Simulation summary

OH-terminated amorphous Al₂O₃ (7.2 OH nm⁻²), surface Al atom (bonded to 5 O, and to O of the adsorbate; 1.9 Å below the adsorbate-free surface's top heavy atom) beside intact adsorbed benzaldehyde, coverage = 0.90/nm2 / HSE06 ΔSCF on r²SCAN+rVV10 geometries (remark: its lab check passed, but had no case like this; one small patch, and a learned potential made the glass; the surface is metastable, as it has a lower form) / core-level Al 2p3/2 binding-energy shift (relative to the substrate's own line): 0.81 eV